We ran GGA-PBE on ordered ZnGeAs1.5P0.5 (C2) and found that its enthalpy of mixing ΔH_mix from the I-42d end members ZnGeAs2 and ZnGeP2 is 3.392 meV atom⁻¹. We ran GGA-PBE on ZnGeAsP (I212121) and found that its enthalpy of mixing ΔH_mix from the I-42d end members ZnGeAs2 and ZnGeP2 is 7.503 meV atom⁻¹.